Calculated properties

| crystal | case | theory | remark | ¹⁷O quadrupolar coupling constant C_Q [MHz] | quadrupole asymmetry parameter η |
|---|---|---|---|---|---|
| amorphous InGaZnO_x (In/Ga/Zn molar ratio 2/3/1) | O atom (bonded to 1 In and 2 Ga; 3.84 Å from the defect) at an O vacancy (charge +2; the missing O was bonded to 1 In and 2 Ga; nearest metals Ga at 2.2 Å, In at 2.2 Å, Ga at 2.8 Å, Zn at 3.0 Å and In at 3.1 Å) | DFT-r2SCAN | such values missed their lab check; a learned potential made the glass | 5.18 | 0.38 |